Computed values

Formula & Case & Theory & Remark & Result \\
\hline
β-Si3N4(10-10) with 4.5 NH2 and 4.5 NH per nm² & Cl atom (bonded to Hf; one of 4 alike) of intact adsorbed HfCl4, coverage 0.76 per nm² & r2SCAN ΔSCF on r2SCAN+rVV10 geometries & not checked against measurements & core-level Cl 2p3/2 binding-energy shift (relative to Cl bonded to Hf in gaseous HfCl4) -3.51 eV; initial-state part of the Cl 2p3/2 shift (relative to Cl bonded to Hf in gaseous HfCl4) -2.60 eV; final-state (screening) part of the Cl 2p3/2 shift (relative to Cl bonded to Hf in gaseous HfCl4) -0.91 eV \\
adsorbate-free Cu(111) & Cl atom (in Cl5Si2; bonded to Si; Cl-Si 2.07 Å) of reacted Si2Cl6 (split into Cl5Si2 (on Cu) and Cl (on Cu)), coverage 1.14 per nm² & r2SCAN ΔSCF on r2SCAN+rVV10 geometries & not checked against measurements; other products may be lower & core-level Cl 2p3/2 binding-energy shift (relative to Cl bonded to Si in gaseous Si2Cl6, after adding the adsorbate-free surface's work function) -1.94 eV; initial-state part of the Cl 2p3/2 shift (relative to Cl bonded to Si in gaseous Si2Cl6, after adding the adsorbate-free surface's work function) 0.24 eV; final-state (screening) part of the Cl 2p3/2 shift (relative to Cl bonded to Si in gaseous Si2Cl6, after adding the adsorbate-free surface's work function) -2.18 eV \\
silanol-terminated SiO$_2$ (α-cristobalite, (101) face) with 4.9 single ≡Si–OH sites per nm² & Cl atom (in Cl4Si2; bonded to Si; one of 4 alike) of the adsorbed product of the step O-Si(SiCl3)Cl2* + H → O-Si(SiCl3)Cl* + HCl (earlier: Si2Cl6 binds at O-H and loses Cl as HCl; SiCl3 = trichlorosilyl), coverage 0.61 per nm² & PBEsol ΔSCF on r2SCAN+rVV10 geometries & not checked against measurements; the product may have lower forms & core-level Cl 2p3/2 binding-energy shift (relative to Cl bonded to Si in gaseous Si2Cl6) -0.70 eV \\
AlN(10$\bar{1}$0) with 1 ML of NH$_2$ on Al and 1 ML of H on N (1 ML = one per top-layer atom of that element) & Cl atom (in ClMoO2; bonded to Mo) of the adsorbed product of the step N-H* + MoO2Cl2 → N-MoO2Cl* + HCl, coverage 1.08 per nm² & HSE06 ΔSCF on r2SCAN+rVV10 geometries & not checked against measurements; the product may have lower forms & core-level Cl 2p3/2 binding-energy shift (relative to Cl bonded to Mo in gaseous MoO2Cl2) -3.99 eV \\
hydroxyl-terminated beta-Ga$_2$O$_3$ (010) surface carrying 5.8 OH/nm² at terminal sites and 5.8 OH/nm² at bridging sites & Cl atom (in Cl3Hf; bonded to Hf; accepting an H bond from O) of the adsorbed product of the step O-H* + HfCl4 → O-HfCl3* + HCl, coverage 0.73 per nm² & PBEsol ΔSCF on r2SCAN+rVV10 geometries & not checked against measurements; the product may have lower forms & core-level Cl 2p3/2 binding-energy shift (relative to Cl bonded to Hf in gaseous HfCl4) -2.01 eV \\
a-Al$_2$O$_3$ (7.2 OH/nm²) & Cl atom (bonded to Al of the surface) of reacted SiHCl3 (split into Cl2H2OSi (with OH from the slab, with no bond to the surface) and Cl (on Al)), coverage 0.90 per nm² & HSE06 ΔSCF on r2SCAN+rVV10 geometries & not checked against measurements; one small patch, and a learned potential made the glass; the surface is metastable, as it has a lower form; other products may be lower & core-level Cl 2p3/2 binding-energy shift (relative to Cl bonded to Si in gaseous SiHCl3) -3.20 eV \\
clean (110)-oriented RuAl surface & Cl atom (in Cl3W; bonded to W, and to Ru of the surface) of reacted WCl5 (split into Cl3W (on Al and Ru) and 2 × Cl (on Al and Ru)), coverage 1.00 per nm² & RPBE ΔSCF on r2SCAN+rVV10 geometries & not checked against measurements; other products may be lower & core-level Cl 2p3/2 binding-energy shift (relative to Cl bonded to H in gaseous HCl, after adding the adsorbate-free surface's work function) -4.08 eV \\
Ru(0001), with a quarter layer of O in hcp hollows (2×2) & Cl atom (in ClHSi; bonded to Si, and to Ru of the surface) of reacted SiH2Cl2 (split into ClHSi (on O and Ru), H (on Ru) and Cl (on Ru)), coverage 0.99 per nm² & PBEsol ΔSCF on r2SCAN+rVV10 geometries & not checked against measurements; other products may be lower & core-level Cl 2p3/2 binding-energy shift (relative to Cl bonded to Si in gaseous SiH2Cl2, after adding the adsorbate-free surface's work function) -2.27 eV \\
hydroxylated ($\bar{1}$11) surface of monoclinic HfO$_2$ with 2.3 terminal and 2.3 bridging OH groups per nm² & Cl atom (bonded to Si) of intact adsorbed SiCl4, coverage 0.76 per nm² & r2SCAN ΔSCF on r2SCAN+rVV10 geometries & not checked against measurements; at best metastable, as a reacted form is lower & core-level Cl 2p3/2 binding-energy shift (relative to Cl bonded to Si in gaseous SiCl4) -1.83 eV; initial-state part of the Cl 2p3/2 shift (relative to Cl bonded to Si in gaseous SiCl4) -0.79 eV; final-state (screening) part of the Cl 2p3/2 shift (relative to Cl bonded to Si in gaseous SiCl4) -1.04 eV \\
bare a-InGaZnO$_4$ & Cl atom (bonded to Ti) of intact adsorbed TiCl4, coverage 0.86 per nm² & HSE06 ΔSCF on r2SCAN+rVV10 geometries & not checked against measurements; one small patch, and a learned potential made the glass & core-level Cl 2p3/2 binding-energy shift (relative to Cl bonded to Ti in gaseous TiCl4) -1.74 eV \\
bare W(110) & Cl atom (in Cl2Mo; bonded to Mo, and to W of the surface; one of 2 alike) of reacted MoCl5 (split into Cl2Mo (on W) and 3 × Cl (on W)), coverage 0.88 per nm² & PBEsol ΔSCF on r2SCAN+rVV10 geometries & not checked against measurements; other products may be lower & core-level Cl 2p3/2 binding-energy shift (relative to Cl bonded to H in gaseous HCl, after adding the adsorbate-free surface's work function) -3.47 eV \\
half-monolayer (2×1) phase of O in triply coordinated sites on Mo(110) & Cl atom (in CH3AlCl; bonded to Al, and to Mo of the surface) of reacted AlMe2Cl (split into CH3AlCl (on Mo and O) and CH3 (on Mo)), coverage 0.89 per nm² & r2SCAN ΔSCF on r2SCAN+rVV10 geometries & not checked against measurements; other products may be lower & core-level Cl 2p3/2 binding-energy shift (relative to Cl bonded to Al in gaseous AlMe2Cl, after adding the adsorbate-free surface's work function) -0.93 eV; initial-state part of the Cl 2p3/2 shift (relative to Cl bonded to Al in gaseous AlMe2Cl, after adding the adsorbate-free surface's work function) 1.68 eV; final-state (screening) part of the Cl 2p3/2 shift (relative to Cl bonded to Al in gaseous AlMe2Cl, after adding the adsorbate-free surface's work function) -2.61 eV \\
NH$_2$/H-terminated Si(100)-(2×1) (one of each per dimer, all NH$_2$ on the same side of the dimer row) & Cl atom (bonded to Al; accepting an H bond from N) of intact adsorbed AlMe2Cl, coverage 0.85 per nm² & HSE06 ΔSCF on r2SCAN+rVV10 geometries & not checked against measurements & core-level Cl 2p3/2 binding-energy shift (relative to Cl bonded to Al in gaseous AlMe2Cl) -2.61 eV \\
clean (110)-oriented NiAl surface & Cl atom (bonded to Al and 2 Ni of the surface) of reacted SiHCl3 (split into Cl2HSi (on Ni) and Cl (on Al and Ni)), coverage 1.08 per nm² & RPBE ΔSCF on r2SCAN+rVV10 geometries & not checked against measurements; other products may be lower & core-level Cl 2p3/2 binding-energy shift (relative to Cl bonded to Si in gaseous SiHCl3, after adding the adsorbate-free surface's work function) -2.98 eV \\
Si-terminated bare CoSi$_2$(111) surface (outermost trilayer Si-Co-Si) & Cl atom (in CH3Cl2Si; bonded to Si, and to Si of the surface) of reacted SiMeCl3 (split into CH3Cl2Si (on Co and Si) and Cl (on Co and Si)), coverage 0.91 per nm² & PBEsol ΔSCF on r2SCAN+rVV10 geometries & not checked against measurements; other products may be lower & core-level Cl 2p3/2 binding-energy shift (relative to Cl bonded to Si in gaseous SiMeCl3, after adding the adsorbate-free surface's work function) -2.02 eV \\
clean (010) face of orthorhombic NiSi (Pnma, shortest axis b) & Cl atom (in Cl2HSi; bonded to Si) of reacted SiHCl3 (split into Cl2HSi (on Ni and Si) and Cl (on Si)), coverage 0.89 per nm² & r2SCAN ΔSCF on r2SCAN+rVV10 geometries & not checked against measurements; the thin slab distorts; the surface is metastable, as it has a lower form; other products may be lower & core-level Cl 2p3/2 binding-energy shift (relative to Cl bonded to Si in gaseous SiHCl3, after adding the adsorbate-free surface's work function) -2.36 eV; initial-state part of the Cl 2p3/2 shift (relative to Cl bonded to Si in gaseous SiHCl3, after adding the adsorbate-free surface's work function) -0.07 eV; final-state (screening) part of the Cl 2p3/2 shift (relative to Cl bonded to Si in gaseous SiHCl3, after adding the adsorbate-free surface's work function) -2.29 eV \\